ZnCN2 in R-3m was studied in rVV10, where its bulk modulus K equals 112 GPa. Within PET-OMat-S (machine-learned potential), HgCdZn6Se8 in P-42m is found to have a bulk modulus K of 52 GPa. Within DFT-HSE06, PtPb2 in Fm-3m is found to have a bulk modulus K of 80 GPa. Zr2HfGeO8 in I-4 was studied in DFT-r2SCAN, where its bulk modulus K equals 222 GPa. Ti3MoSi2 in Fmm2 was studied in DFT-HSE06, where its bulk modulus K equals 182 GPa. Within PET-OMAD-S (machine-learned potential), BaInGeH in P3m1 is found to have a bulk modulus K of 39 GPa. MgSnSe3 in R-3 was studied in PET-OMat-S (machine-learned potential), where its bulk modulus K equals 52 GPa. Within DFT-PBEsol, ZrRuSe in F-43m is found to have a bulk modulus K of 159 GPa.